First-principles data

hybrid DFT (HSE06) gives Al replacing Hf in the Ti3AlC(001)/m-HfO2(001)/Ti3AlC(001) MIM stack (N = 7.5×10¹³ cm⁻², m-HfO2 site coordinated to 7 O, 8.5 Å from the electrode's outermost plane at interface 2) (remark: one site in one model; run without spin; a hybrid's energy for a metal is a doubtful reference; not checked against measurements) a formation energy at the electrode's Fermi level (against fcc Al and hcp Hf) of 1.67 eV.
hybrid DFT (HSE06) gives O interstitial in a monoclinic HfO2(010) stack sandwiched between TiN(001) electrodes, with 7.5 more O atoms per nm² (in the electrode, 2.4 Å from interface 1, 9.4×10¹³ cm⁻²) (remark: one site in one model; the defect moves or rebonds away from this site; includes a wider rearrangement of the stack; not checked against measurements) a formation energy at the electrode's Fermi level (against O2 molecules) of -0.57 eV.
LAK predicts that F on N's site in a stack of monoclinic ZrO2(010) between TiN(001) electrodes with 5.5 more O per nm² (in the electrode's outer plane at interface 1, at a site bonded to 5 Ti, 9.2×10¹³ per cm²) (remark: one site in one model; not checked against measurements) has a formation energy at the electrode's Fermi level (against F2 molecules and N2 molecules) of -2.36 eV.
DFT (r2SCAN) predicts that an O vacancy in a stack of monoclinic HfO2(010) between W(110) electrodes (4.2 Å from the electrode's outer plane at interface 1, in the monoclinic HfO2, at a site bonded to 3 Hf, 9.4×10¹³ per cm²) (remark: one site in one model; not checked against measurements) has a formation energy at the electrode's Fermi level (against O2 molecules) of 6.52 eV, a scavenging energy to move this site's O into the electrode (negative if favourable) (between the electrode's inner atoms) of 6.81 eV and an energy to move this site's O to the nearer interface (negative if favourable) of 1.45 eV.
LAK gives V_O in a TiN(001)/a-Ta2O5/TiN(001) stack (N = 8.6×10¹³ cm⁻², a-Ta2O5 site coordinated to 3 Ta, 9.0 Å from the electrode's outermost plane at interface 1) (remark: one site in one model; only metastable here; includes a wider rearrangement of the stack; not checked against measurements) a formation energy at the electrode's Fermi level (against O2 molecules) of 5.56 eV, a scavenging energy to move this site's O into the electrode (negative if favourable) (on an inner site of the electrode's N, which is pushed towards the interface or into it) of 6.11 eV, a scavenging energy to move this site's O into the electrode (negative if favourable) (in a vacancy of N that the electrode already has) of 0.94 eV and an energy to move this site's O to the nearer interface (negative if favourable) of 2.13 eV.
DFT (r2SCAN) gives interstitial B in a stack of orthorhombic Hf0.5Zr0.5O2 between TiN(111) electrodes with 5.6 more O per nm² (at interface 1, 1.6 Å away from the last atomic plane of the electrode, 6.3×10¹³ cm⁻²) (remark: one site in one model; the defect moves or rebonds away from this site; not checked against measurements) a formation energy at the electrode's Fermi level (against α-rhombohedral B) of 1.11 eV.
DFT (r2SCAN) predicts that F-for-O substitution in a monoclinic HfO2(010) stack with Pt(111) electrodes on both sides (N = 9.4×10¹³ cm⁻², m-HfO2 site coordinated to 3 Hf, 9.7 Å from the electrode's outermost plane at interface 1) (remark: one site in one model; not checked against measurements) has a formation energy at the electrode's Fermi level (against F2 molecules and O2 molecules) of -0.44 eV.
hybrid DFT (HSE06) predicts that substitutional N_O in the a-Al2O3-based stack between W(110) electrodes, O excess 6.2 nm⁻² (N = 8.8×10¹³ cm⁻², a-Al2O3 site coordinated to 3 Al, 8.8 Å from the electrode's outermost plane at interface 1) (remark: one site in one model; includes another atom's leaving its site; includes a wider rearrangement of the stack; a lone defect's would differ; not checked against measurements) has a formation energy at the electrode's Fermi level (against N2 molecules and O2 molecules) of 3.39 eV.
DFT (PBEsol) gives interstitial H in a stack of amorphous SiO2 between Mo(110) electrodes with 1.8 more O per nm² (3.8 Å inside the electrode from interface 1, 8.9×10¹³ per cm²) (remark: one site in one model; includes a wider rearrangement of the stack; not checked against measurements) a formation energy at the electrode's Fermi level (against H2 molecules) of 0.27 eV.
LAK predicts that V_O in a TiN(001)/a-Al2O3/TiN(001) stack (interface #2, 2.0 Å from the electrode's outermost atomic layer, first shell of 2 Al and 1 Ti, 8.6×10¹³/cm²) (remark: one site in one model; not checked against measurements) has a formation energy at the electrode's Fermi level (against O2 molecules) of 6.05 eV, a scavenging energy to move this site's O into the electrode (negative if favourable) (on an inner site of the electrode's N, which is pushed towards the interface or into it) of 6.62 eV, a scavenging energy to move this site's O into the electrode (negative if favourable) (in a vacancy of N that the electrode already has) of 1.56 eV and an energy to move this site's O to the nearer interface (negative if favourable) of 1.37 eV.
DFT (PBEsol) gives Si on Ru's site in a stack of amorphous HfO2 between Ru(0001) electrodes (in the interfacial atomic layer of the electrode at interface 1, 1 Hf and 9 Ru nearest neighbours, areal density 10.5×10¹³ cm⁻²) (remark: one site in one model; not checked against measurements) a formation energy at the electrode's Fermi level (against Si and hcp Ru) of -1.57 eV.
DFT (r2SCAN) predicts that an O vacancy in a stack of orthorhombic Hf0.5Zr0.5O2 between W(001) electrodes (6.5 Å from the electrode's outer plane at interface 2, in the orthorhombic Hf0.5Zr0.5O2, at a site bonded to 2 Hf + 1 Zr, 7.5×10¹³ per cm²) (remark: one site in one model; includes a wider rearrangement of the stack; not checked against measurements) has a formation energy at the electrode's Fermi level (against O2 molecules) of 5.87 eV, a scavenging energy to move this site's O into the electrode (negative if favourable) (between the electrode's inner atoms) of 5.48 eV and an energy to move this site's O to the nearer interface (negative if favourable) of 0.87 eV.
hybrid DFT (HSE06) gives the N_O substitution in the TaN(001)/amorphous HfO2/TaN(001) sandwich containing 4.8 extra O per nm² (interface #1, 2.1 Å from the electrode's outermost atomic layer, first shell of 2 Hf and 1 Ta, 8.0×10¹³/cm²) (remark: one site in one model; includes a wider rearrangement of the stack; not checked against measurements) a formation energy at the electrode's Fermi level (against N2 molecules and O2 molecules) of 2.94 eV.
DFT (r2SCAN) predicts that an O vacancy in a stack of monoclinic HfO2(010) between Mo(110) electrodes with 5.6 more O per nm² (7.3 Å from the electrode's outer plane at interface 1, in the monoclinic HfO2, at a site bonded to 3 Hf, 9.4×10¹³ per cm²) (remark: one site in one model; not checked against measurements) has a formation energy at the electrode's Fermi level (against O2 molecules) of 6.77 eV, a scavenging energy to move this site's O into the electrode (negative if favourable) (between the electrode's inner atoms) of 5.91 eV and an energy to move this site's O to the nearer interface (negative if favourable) of 2.87 eV.
DFT (r2SCAN) gives the Si site occupied by Nb in a stack of amorphous SiO2 between two Ru(0001) contacts with an extra 1.1 O per nm² (2.5 Å off the electrode's outermost plane at interface 1, site: 4 O, 10.5×10¹³ per cm²) (remark: one site in one model; not checked against measurements) a formation energy at the electrode's Fermi level (against bcc Nb and Si) of 0.09 eV.
DFT (r2SCAN) gives O-vacancy defect in a sandwich of Mo(110), amorphous Al2O3 and Mo(110) (N = 8.9×10¹³ cm⁻², a-Al2O3 site coordinated to 2 Al, 5.7 Å from the electrode's outermost plane at interface 2) (remark: one site in one model; includes a wider rearrangement of the stack; not checked against measurements) a formation energy at the electrode's Fermi level (against O2 molecules) of 5.88 eV, a scavenging energy to move this site's O into the electrode (negative if favourable) (between the electrode's inner atoms) of 5.12 eV and an energy to move this site's O to the nearer interface (negative if favourable) of 1.98 eV.